MnP-type VS, +0.8% strain applied along the [100] axis | DFT (LDA) | DOS within ~0.2 eV of E$_F$: 0.951 states/eV per atom
AgCu$_3$ (#12), (001) biaxial strain, ε = +1.2% | DFT-PBEsol | DOS within ~0.2 eV of E$_F$: 0.305 states/eV per atom | mean Fermi velocity ⟨v$_F$⟩: 9.949 10⁵ m/s | energy difference ΔE with respect to the unstrained lattice: 1.251 meV per atom | mean biaxial stress (tension positive): 1.333 GPa
Na$_2$WF$_6$ (#71) | LDA+U | DOS within ~0.2 eV of E$_F$: 1.003 states/eV per atom
In$_3$B$_2$SbAs$_4$ (#44) | DFT-PBEsol | DOS within ~0.2 eV of E$_F$: 0.129 states/eV per atom
Rb$_2$AgF$_5$ (#123), -0.5% strain applied along the [100] axis | v2-sregTM | DOS within ~0.2 eV of E$_F$: 0.639 states/eV per atom
VMnAl$_2$ (#123) | DFT (LDA) | DOS within ~0.2 eV of E$_F$: 0.666 states/eV per atom | spin polarization around the Fermi energy: -14.13 % | modulus of rigidity (Hill average): 79.66 GPa | polycrystalline Young's modulus (Hill): 205.0 GPa | elastic constant C$_{11}$: 317.8 GPa | elastic constant C$_{12}$: 58.55 GPa
L12 Ni$_3$In, shear strain of +5.4% between the [110] and [001] directions | PBEsol+SOC | DOS within ~0.2 eV of E$_F$: 1.056 states/eV per atom | maximum local spin moment: 0.246 Bohr magnetons | magnitude of the largest atomic orbital magnetic moment: 0.021 Bohr magnetons
ScV$_2$Ga$_4$ (#139), at a pressure of 8 GPa | DFT-r2SCAN | DOS within ~0.2 eV of E$_F$: 0.441 states/eV per atom